Q: What does r2SCAN give for monoclinic Y6CN2S2 (C2/m)?
A: The formation enthalpy is -1.6 eV/atom.

Q: What does r2SCAN + SOC give for triclinic Zr3Lu4O12 (P-1)?
A: The spin-splitting energy ΔE (VB) is 0.00 meV, the coefficient α of the SOC-induced valence-band spin splitting is 0.00 eV Å, the spin splitting of the conduction band is 0.00 meV and the conduction-band spin-splitting constant α is 0.00 eV Å.

Q: What does r2SCAN+rVV10 give for Cs2Pt3US6 (Fmmm)?
A: The energy above hull (E_hull) is 0.0 meV/atom, the atomisation energy per atom is 4.87 eV/atom, the crystallographic density D_x is 6.83 g/cc and the formation energy per atom including spin-orbit coupling is -1.154 eV/atom.

Task: estimate the r2SCAN result for monoclinic Al11CoY (C2/m).
Answer: ⟨q_Bader⟩(Y) 1.56 e, ⟨q_Bader⟩(Co) -2.87 e and ⟨q_Bader⟩(Al) 0.12 e

Q: What does r2SCAN give for MnNi9In2 (P4/mmm)?
A: The number of 5p electrons per indium atom in filled states is 2.5 and the occupied In 5p band centre relative to E_F is -4.07 eV.

Task: estimate the r2SCAN result for cubic Zn4MoZr (F-43m).
Answer: V_zz at the Zr nucleus 0.00 ×10²¹ V/m², V_zz at the Mo nucleus 0.00 ×10²¹ V/m², V_zz at the Zn nucleus 5.21 ×10²¹ V/m², asymmetry parameter of the electric field gradient at Zn 0.00, modulus of the zinc nuclear quadrupole coupling e²Qq/h 15.4 MHz and maximum zinc nuclear quadrupole resonance (NQR) frequency 4.61 MHz

Task: estimate the r2SCAN+rVV10 result for LiPdCl4 (P-1).
Answer: effective mass of holes at 6° to the bc-plane normal 4.9 m0, hole effective mass at 17° from [01−1] 13 m0 and hole effective mass at 19° from [011] 44 m0

Task: estimate the r2SCAN result for Ca(BF4)2 (C2/c).
Answer: electron effective mass m_e* at 3° from c 0.72 m0 and conduction-band effective mass normal to that direction 0.71 m0

Task: estimate the r2SCAN+U shifted to the HSE06 gap result for monoclinic Ti2O3 (Cc).
Answer: computed absorption threshold measured from the band-gap energy 0.24 eV, threshold energy for direct absorption of 10 per micrometer 2.30 eV, α_dir(589 nm) 6.0 per μm and ideal solar conversion efficiency of a 0.5 micron thick PV cell without phonon-assisted absorption 18.6 %

Task: estimate the r2SCAN+rVV10 result for monoclinic LuCsP2Se7 (C2).
Answer: ⟨q_Bader⟩(Cs) 0.84 e, ⟨q_Bader⟩(Lu) 1.90 e, ⟨q_Bader⟩(P) 0.53 e and ⟨q_Bader⟩(Se) -0.54 e

Q: What does r2SCAN give for C36 ScFe2 (P63/mmc)?
A: The electronic DOS at the Fermi energy is 0.60 per eV per atom.

Task: estimate the r2SCAN result for tetragonal Ru5Zr4Mg (P4/mmm).
Answer: shear modulus 83.2 GPa, elastic modulus 215 GPa, ν 0.29, crystallographic density D_x 8.79 g/cc, bulk modulus −V(∂P/∂V) 171 GPa and universal anisotropy index (5G_V/G_R + K_V/K_R − 6) 0.40

Q: What does r2SCAN+rVV10 give for triclinic Cu(C3H4O3N)2·2H2O (P-1)?
A: The elastic stiffness constant C45 is 3.7 GPa, the elastic stiffness constant C46 is -0.1 GPa and the elastic stiffness constant C56 is 0.5 GPa.

Task: estimate the r2SCAN + SOC result for monoclinic CdF2·2H2O (C2/m).
Answer: r2SCAN+SOC band gap 4.53 eV

Task: estimate the r2SCAN result for monoclinic BiGdSrRaO6 (C2/c).
Answer: absolute local spin moment on Gd including SOC 6.79 μ_B

Task: estimate the r2SCAN result for monoclinic Pt6Pd2Ni (C2/m).
Answer: total magnetic moment per atom 0.4 μB/atom